Simulation summary

With PBEsol, we obtain for Al₂FeO₆Ru in C2/m, #12 a density of electronic states g(E) within roughly 0.2 eV on either side of the Fermi level of 0.647 states/eV per atom, a spin polarisation of the electronic states near the Fermi level of -15.77 % and a maximum atom-resolved spin moment of 2.509 Bohr magnetons.
With PBE, we obtain for HfN₄Ti₂Zr in R3m, #160 (+3% biaxial strain in (0001), no Poisson relaxation) a density of electronic states g(E) within roughly 0.2 eV on either side of the Fermi level of 0.384 states/eV per atom, a strain-induced change in total energy of 33.37 meV atom⁻¹ and a mean in-plane normal stress in the tension-positive convention of 15.71 GPa.